{"compound": "Rb₄SeTe", "space_group": "R-3m, #166", "method": "r2SCAN", "B0 [GPa]": 14}
{"compound": "Li₂SeI₆", "space_group": "R-3, #148", "method": "MACE-MPA-0+D3(BJ) (machine-learned potential)", "B0 [GPa]": 17}
{"compound": "BaAgAsTe₃", "space_group": "P2₁/m, #11", "method": "PBEsol", "B0 [GPa]": 33}
{"compound": "Co₂NiPt₂", "space_group": "Amm2, #38", "method": "PBEsol", "remark": "doubtful: it relaxed to a cell whose proportions differ from the given one's by over 8%", "B0 [GPa]": 247}
{"compound": "Sc3MoN4", "space_group": "P2/c", "method": "PET-OMAD-S (machine-learned potential)", "B0 [GPa]": 243}
{"compound": "Mg3TiCoRh3", "space_group": "I212121", "method": "MACE-MPA-0 (machine-learned potential)", "B0 [GPa]": 128}
{"compound": "Sc₈Se₆TeS₅", "space_group": "P2/m, #10", "method": "MACE-MPA-0+D3(BJ) (machine-learned potential)", "B0 [GPa]": 42}
{"compound": "LaAuSi", "space_group": "Cmcm", "method": "PBEsol", "B0 [GPa]": 97}
{"compound": "CaPdAgSi2", "space_group": "I-4m2", "method": "PBEsol", "B0 [GPa]": 105}
{"compound": "MgAg2I4", "space_group": "I-42m", "method": "HSE06", "B0 [GPa]": 11}
{"compound": "KNaPtAs₂", "space_group": "Cmcm, #63", "method": "MACE-MPA-0 (machine-learned potential)", "B0 [GPa]": 20}
{"compound": "Mn₂PtNi₉", "space_group": "Cmmm, #65", "method": "SevenNet-l3i5 (machine-learned potential)", "B0 [GPa]": 178}
{"compound": "Cs2MgSi", "space_group": "Cmcm", "method": "r2SCAN", "B0 [GPa]": 13}
{"compound": "CsI₂", "space_group": "C2/m, #12", "method": "PET-OMAD-S (machine-learned potential)", "B0 [GPa]": 8}
{"compound": "Hf₄IrRh₃As₄", "space_group": "P-43m, #215", "method": "PBEsol", "B0 [GPa]": 171}
{"compound": "Si8Se3S", "space_group": "Cm", "method": "r2SCAN+rVV10", "B0 [GPa]": 40}
{"compound": "Bi₅Sb₃S₁₂", "space_group": "Pm, #6", "method": "PET-OMAD-S+D3(BJ) (machine-learned potential)", "B0 [GPa]": 54}
{"compound": "Fe₂Pt₃", "space_group": "Fdd2, #43", "method": "PET-OMat-S (machine-learned potential)", "B0 [GPa]": 201}
{"compound": "CsCl-type PdIn", "method": "r2SCAN", "B0 [GPa]": 134}
{"compound": "FrCuF₃", "space_group": "I4/mcm, #140", "method": "vdW-DF2", "B0 [GPa]": 31}
{"compound": "Ag₅Cu₃", "space_group": "R3m, #160", "method": "PET-OMat-S (machine-learned potential)", "B0 [GPa]": 101}
{"compound": "CaLaZnIn", "space_group": "F-43m, #216", "method": "PBEsol", "B0 [GPa]": 47}
{"compound": "NiPdIr₄Si₄", "space_group": "C2/m, #12", "method": "PBEsol", "B0 [GPa]": 230}
{"compound": "TaMn₅Al₄", "space_group": "P4/mmm, #123", "method": "r2SCAN", "remark": "doubtful", "B0 [GPa]": 96}